Calculated properties

## trigonal Li6MnV2O6 (P-3m1)
r2SCAN+U results
energy gain ΔE of the spin-spiral (SS) state vs. the lowest collinear state: 8.9 meV per magnetic atom
spin-spiral twist rate q: 775 ° per nm
spin-spiral period length 2π/q: 5 angstrom
angular deviation δθ from collinearity for the nearest twisted spin pair in the magnetic spiral: 60 deg

## Ca2TaTe4 (P-1)
DFT (r2SCAN) results
enthalpy of formation: -1.2 eV atom⁻¹

## Mn4Rh3Pt (R-3m), (0001) surface
DFT (r2SCAN) results
surface energy: 2.4 J m-2

## monoclinic V2PdAu2 (C2/m)
DFT (r2SCAN) results
volume: 16 Å³ per atom

## orthorhombic WAsBr (Pnma)
DFT-PBEsol results
net magnetic moment μ: 0.0 Bohr magnetons per atom

## monoclinic Fe21Ga9O40 (C2)
r2SCAN+U results
enthalpy of formation: -1.8 eV atom⁻¹

## monoclinic Sn2WO7 (P21)
r2SCAN+rVV10 results
net magnetic moment μ: 0.0 Bohr magnetons per atom

## monoclinic Na6Li2Co5MnW6O28 (Cm)
r2SCAN+U results
energy gain ΔE of the spin-spiral (SS) state vs. the lowest collinear state: 1.5 meV per magnetic atom
spin-spiral twist rate q: 441 ° per nm
spin-spiral period length 2π/q: 8 angstrom
angular deviation δθ from collinearity for the nearest twisted spin pair in the magnetic spiral: 79 deg

## Au2(O2)F6 (P-1)
r2SCAN+rVV10 results
theoretical Eg (direct): 0.80 eV

## orthorhombic La5Al11 (Imm2)
DFT (r2SCAN) results
D_calc: 4.02 g/cm3
cohesive energy: 4.14 eV atom⁻¹
DOS at EF: 0.467 per eV per atom

## O3-type sodium thiochromite
DFT (r2SCAN) results
bulk modulus B0: 66 GPa

## Zr12Co4C11N (Pmmm)
DFT-PBEsol results
D_calc: 6.90 g/cm3
energy relative to the most stable decomposition products: 65 meV/atom
DOS at EF: 0.32 per eV per atom